La<sub>10</sub>Si<sub>8</sub>O<sub>3</sub> [P6/mmm, hexagonal], r2SCAN lattice parameters and atomic positions
functional: LAK
average Fermi velocity: 2.94 ×10⁵ m/s

Hf<sub>3</sub>Te<sub>2</sub> (hafnium telluride) [I4/mmm, tetragonal], r2SCAN lattice parameters and atomic positions
functional: GGA-PBEsol
remark: without dispersion, so weakly bound layers or chains may lie too far apart
average Fermi velocity: 4.60 ×10⁵ m/s

Td-niobium iridium tetratelluride [Pmn2<sub>1</sub>, orthorhombic], r2SCAN-relaxed structure, a < b < c
functional: r2SCAN with spin–orbit coupling
remark: without dispersion, so weakly bound layers or chains may lie too far apart; its Fermi surface is small, so slight doping could change this greatly
average Fermi velocity: 1.92 ×10⁵ m/s

CsCl-type LaAg [Pm-3m, cubic], r2SCAN lattice parameters and atomic positions
functional: r²SCAN
remark: the lattice has imaginary phonons at 295 K in one or more functionals
average Fermi velocity: 6.36 ×10⁵ m/s

Y-Ag-Ga compound Y<sub>3</sub>Ag<sub>3</sub>Ga<sub>8</sub> [Immm, orthorhombic], r2SCAN-relaxed structure, a < b < c
functional: r²SCAN
average Fermi velocity: 6.09 ×10⁵ m/s

Pd-Al compound PdAl<sub>2</sub> [Fm-3m, cubic], r2SCAN lattice parameters and atomic positions
functional: r²SCAN
average Fermi velocity: 11.7 ×10⁵ m/s

LuNi [Pnma], r2SCAN structure, axes b < c < a
functional: r²SCAN
average Fermi velocity: 4.70 ×10⁵ m/s

Y-Co-In compound YCoIn<sub>5</sub> [P4/mmm, tetragonal], r2SCAN lattice parameters and atomic positions
functional: r2SCAN with spin–orbit coupling
average Fermi velocity: 7.32 ×10⁵ m/s

Ru<sub>5</sub>Si<sub>3</sub> (ruthenium silicide) [Pbam, orthorhombic], structure optimized with r2SCAN, axes chosen so that b > a > c
functional: HSE
average Fermi velocity: 4.25 ×10⁵ m/s

Sc<sub>3</sub>SnB (scandium tin boride) [Pm-3m, cubic], r2SCAN lattice parameters and atomic positions
functional: LAK
average Fermi velocity: 2.84 ×10⁵ m/s

HfPtAl [P-62m], r2SCAN structure
functional: GGA-PBEsol
average Fermi velocity: 3.57 ×10⁵ m/s

ThCr2Si2-type SrCo2Si2 [I4/mmm], r2SCAN structure
functional: r²SCAN
average Fermi velocity: 5.48 ×10⁵ m/s

MoPt2-type WPt<sub>2</sub>, r2SCAN-relaxed structure, a < b < c
functional: LAK
average Fermi velocity: 6.87 ×10⁵ m/s

Ba-Bi compound Ba<sub>2</sub>Bi [I4/mmm, tetragonal], r2SCAN lattice parameters and atomic positions
functional: LAK
remark: without dispersion, so weakly bound layers or chains may lie too far apart
average Fermi velocity: 3.88 ×10⁵ m/s

Ta<sub>2</sub>PdSe<sub>6</sub> (tantalum palladium selenide) [C2/m, monoclinic], r2SCAN-optimized geometry with lattice parameters b < c < a
functional: LAK
remark: without dispersion, so weakly bound layers or chains may lie too far apart
average Fermi velocity: 4.49 ×10⁵ m/s

Ta-Be compound TaBe<sub>3</sub> [R-3m, rhombohedral], r2SCAN lattice parameters and atomic positions
functional: GGA-PBEsol
average Fermi velocity: 4.56 ×10⁵ m/s

LaPdIn2 [Cmcm], r2SCAN structure, axes a < c < b
functional: LAK
average Fermi velocity: 3.97 ×10⁵ m/s

NiAs-type nickel antimonide, r2SCAN lattice parameters and atomic positions
functional: r2SCAN with spin–orbit coupling
average Fermi velocity: 8.24 ×10⁵ m/s

Zr-Ag-In compound Zr<sub>5</sub>AgIn<sub>3</sub> [P6<sub>3</sub>/mcm, hexagonal], r2SCAN lattice parameters and atomic positions
functional: r2SCAN with spin–orbit coupling
average Fermi velocity: 2.91 ×10⁵ m/s

Ta<sub>5</sub>N<sub>6</sub> (tantalum nitride) [P6<sub>3</sub>/mcm, hexagonal], r2SCAN lattice parameters and atomic positions
functional: r2SCAN with spin–orbit coupling
average Fermi velocity: 3.24 ×10⁵ m/s

La-Sn compound La<sub>3</sub>Sn<sub>4</sub> [Cmcm, orthorhombic], r2SCAN-relaxed structure, a < b < c
functional: LAK
average Fermi velocity: 4.40 ×10⁵ m/s

Hf-Al compound Hf<sub>2</sub>Al<sub>3</sub> [Fdd2, orthorhombic], structure optimized with r2SCAN, axes chosen so that b > a > c
functional: GGA-PBEsol
average Fermi velocity: 4.07 ×10⁵ m/s

LaNiSb (lanthanum nickel antimonide) [P6<sub>3</sub>/mmc, hexagonal], r2SCAN lattice parameters and atomic positions
functional: GGA-PBEsol
average Fermi velocity: 3.65 ×10⁵ m/s

YCI [C2/m, monoclinic], r²SCAN meta-GGA geometry, axes labelled c, a, b from longest to shortest
functional: HSE
remark: without dispersion, so weakly bound layers or chains may lie too far apart
average Fermi velocity: 6.32 ×10⁵ m/s

Ni2NbAl [Fm-3m], r2SCAN structure
functional: r2SCAN with spin–orbit coupling
remark: the lattice has imaginary phonons at 295 K in one or more functionals
average Fermi velocity: 3.87 ×10⁵ m/s

Pt<sub>5</sub>P<sub>2</sub> (platinum phosphide) [C2/c, monoclinic], r2SCAN-optimized geometry with lattice parameters b < c < a
functional: r2SCAN with spin–orbit coupling
average Fermi velocity: 3.83 ×10⁵ m/s

HfPtSi (hafnium platinum silicide) [Pnma, orthorhombic], r²SCAN meta-GGA geometry, axes labelled c, a, b from longest to shortest
functional: HSE
remark: its Fermi surface is small, so slight doping could change this greatly
average Fermi velocity: 4.50 ×10⁵ m/s

Zr<sub>5</sub>Sn<sub>3</sub>C (zirconium tin carbide) [P6<sub>3</sub>/mcm, hexagonal], r2SCAN lattice parameters and atomic positions
functional: GGA-PBEsol
average Fermi velocity: 2.86 ×10⁵ m/s

rock-salt ScSe [Fm-3m], r2SCAN structure
functional: r²SCAN
remark: the lattice has imaginary phonons at 295 K in one or more functionals
average Fermi velocity: 7.05 ×10⁵ m/s

SrPt<sub>2</sub>As<sub>2</sub> (strontium platinum arsenide) [P2<sub>1</sub>/c, monoclinic], r2SCAN-optimized geometry with lattice parameters b < c < a
functional: r²SCAN
average Fermi velocity: 3.96 ×10⁵ m/s

Y-Ni-Al compound YNiAl<sub>2</sub> [Cmcm, orthorhombic], r2SCAN-relaxed structure, a < c < b
functional: r²SCAN
average Fermi velocity: 5.56 ×10⁵ m/s

Y-Ni-Al compound YNiAl [P-62m, hexagonal], r2SCAN lattice parameters and atomic positions
functional: r²SCAN
average Fermi velocity: 4.05 ×10⁵ m/s